Crystal & Space group & Method & Result \\
\hline
CaScMg$_{2}$Au$_{4}$ & R$\bar{3}$m, #166 & r2SCAN meta-GGA & orbital-resolved DOS at E$_{F}$ for Ca 3d (eV⁻¹ per Ca atom) 0.55; orbital-resolved DOS at E$_{F}$ for Sc 3d (eV⁻¹ per Sc atom) 1.35; orbital-resolved DOS at E$_{F}$ for Au 5d (eV⁻¹ per Au atom) 0.065 \\
In$_{7}$Sn$_{5}$ & Pmm2, #25 & r2SCAN meta-GGA & orbital-resolved DOS at E$_{F}$ for In 5s (eV⁻¹ per In atom) 0.14; orbital-resolved DOS at E$_{F}$ for In 5p (eV⁻¹ per In atom) 0.29; orbital-resolved DOS at E$_{F}$ for Sn 5s (eV⁻¹ per Sn atom) 0.088; orbital-resolved DOS at E$_{F}$ for Sn 5p (eV⁻¹ per Sn atom) 0.42 \\
TiTaMn$_{2}$ & P4/mmm, #123 & r2SCAN meta-GGA & orbital-resolved DOS at E$_{F}$ for Ti 3d (eV⁻¹ per Ti atom) 0.30; orbital-resolved DOS at E$_{F}$ for Ta 5d (eV⁻¹ per Ta atom) 0.17; orbital-resolved DOS at E$_{F}$ for Mn 3d (eV⁻¹ per Mn atom) 0.65 \\
YPt$_{3}$ & P6$_{3}$/mmc, #194 & r2SCAN meta-GGA & orbital-resolved DOS at E$_{F}$ for Y 4d (eV⁻¹ per Y atom) 0.24; orbital-resolved DOS at E$_{F}$ for Pt 5d (eV⁻¹ per Pt atom) 0.92 \\
ScVRu$_{2}$ & P4/mmm, #123 & r2SCAN meta-GGA & orbital-resolved DOS at E$_{F}$ for Sc 3d (eV⁻¹ per Sc atom) 0.12; orbital-resolved DOS at E$_{F}$ for V 3d (eV⁻¹ per V atom) 0.92; orbital-resolved DOS at E$_{F}$ for Ru 4d (eV⁻¹ per Ru atom) 0.19 \\
CaPd$_{5}$Au$_{6}$ & Cmmm, #65 & r2SCAN meta-GGA & orbital-resolved DOS at E$_{F}$ for Ca 3d (eV⁻¹ per Ca atom) 0.13; orbital-resolved DOS at E$_{F}$ for Pd 4d (eV⁻¹ per Pd atom) 0.37; orbital-resolved DOS at E$_{F}$ for Au 5d (eV⁻¹ per Au atom) 0.10 \\
Sc$_{5}$Mg$_{4}$Zn$_{2}$ & Pbam, #55 & r2SCAN meta-GGA & orbital-resolved DOS at E$_{F}$ for Sc 3d (eV⁻¹ per Sc atom) 1.40; orbital-resolved DOS at E$_{F}$ for Zn 3d (eV⁻¹ per Zn atom) 0.017 \\
PrZn$_{5}$ & P6/mmm, #191 & r2SCAN meta-GGA & orbital-resolved DOS at E$_{F}$ for Pr 5d (eV⁻¹ per Pr atom) 0.87; orbital-resolved DOS at E$_{F}$ for Zn 3d (eV⁻¹ per Zn atom) 0.007 \\